NaAl₂S₃I in #8; PET-MAD-S 1.6 (machine-learned potential); atomic volume: 27 Å³/atom
BiSbSTeSe in #8, +2% equibiaxial strain in (100), other strain components zero; vdW-DF; computed E_g^dir: 0.421 eV
Ga₂AlAs₂Sb₅ in #160; r²SCAN; ρ: 5.113 g/cc; mean NN distance: 2.671 angstrom; length of lattice vector a: 4.676 angstrom; lattice constant c: 47.61 angstrom; As-site bond length averaged over the 4 nearest neighbours: 2.695 angstrom
TiVW₂N₂ in #44; vdW-DF; atomic volume: 12 Å³/atom
Ti₂IClBr₄ in #6; rVV10; lowest ω_opt(Γ) (< 0 if imaginary): 45.75 cm⁻¹
CaFe2Al3 in P4/mmm, on the lattice of CaRu2Al3; PBEsol (remark: without LO-TO splitting); highest optical phonon frequency at Γ: 347 cm⁻¹
MoGeO₂ in #12, (010) in-plane biaxial strain of -3%; HSE06; lowest ω_opt(Γ) (< 0 if imaginary): 67.41 cm⁻¹
BaRh₂As in #166; MACE-MPA-0 (machine-learned potential); modulus of rigidity (Hill average): 30.74 GPa; Young's modulus (Voigt–Reuss–Hill average): 81.37 GPa; second-order elastic constant C11: 165.2 GPa; second-order elastic constant C12: 88.32 GPa; second-order elastic constant C13: 38.99 GPa; second-order elastic constant C33: 87.94 GPa